r2SCAN meta-GGA predicts that the (21$\bar{3}$0) facet of YMnCo$_{4}$ (P6$_{3}$mc, no. 186) has a work function Φ of 3.40 eV.

r2SCAN+rVV10 predicts that the (01-11) surface of CuTe2 (P-3m1) has a work function Φ of 4.73 eV.

r2SCAN meta-GGA predicts that the (0001) facet of Tc$_{5}$Si$_{3}$ (P6$_{3}$/mcm, no. 193) has a work function Φ of 4.20 eV.

r2SCAN+rVV10 gives the (010) surface of NbTe3 (Cmcm) a work function Φ of 5.01 eV.